| crystal | symmetry | functional | remark | largest local moment [μ_B] | spontaneous magnetization [T] | absolute DOS spin polarization at EF [%] | energy of the lowest non-ferromagnetic order relative to the ferromagnetic state [meV per magnetic atom] | measured |
|---|---|---|---|---|---|---|---|---|
| Co2 Y1 | P6_3/mmc, hexagonal | r²SCAN | - | 1.71 | 0.62 | 33 | 40.9 | Co2 Y1 (amorphous): saturation moment per atom 1.07 μB (per Co atom, extrapolated to 0 K) |
| Al1 Li1 Ni2 | Fm-3m, cubic | r²SCAN | - | 0.19 | 0.08 | 40 | 5 | - |
| NiTa4Te4 | Ibam | r2SCAN+rVV10 | the magnetic order is undecided | 0.24 | 0.00 | 0.0 | -1 | - |
| Ba1 Fe2 O6 Pr1 | I4/mmm, tetragonal | r²SCAN | 4f moments left out | 3.73 | 0.38 | 22 | -39 | - |